Simulation summary

formula  system  theory  result
gaseous GaF3(NCMe)⁺  doublet, cation of: (acetonitrile)trifluorogallium  ωB97X-D3(BJ)  shortest distance from the central gallium atom to a ligand fluorine atom 1.705 Å; longest center-to-ligand Ga–F distance 1.847 Å; r(Ga-N) 1.919 Å; narrowest F–Ga–F angle 65 degrees; maximum F-Ga-F angle 127 degrees; smallest F–Ga–N valence angle 108 degrees
gaseous GaF3(NHMe2)⁺  doublet, in loosely held pieces, cation of: (dimethylamine)trifluorogallium  ωB97X-D3(BJ)  shortest Ga–F distance 1.713 Å; r(Ga-N) 4.491 Å